First-principles data

crystal; case; theory; remark; ETS − [E(DB⁰) + E(H2, gas) + E(h⁺ at Ge VBM)] [eV]
•Ge≡Ge3 defect near the HfO2/Ge(001) interface; 0.7 Å into the Ge from interface 2, the lower (001) face of Ge against HfO2, total charge +1, reaction: Ge-H + H on an anion → bare Ge + H2; HISS; "one path at one site in one model; the H2 is bound to the site; a doubtful saddle; no saddle lies above both ends; not checked against measurements"; 0.06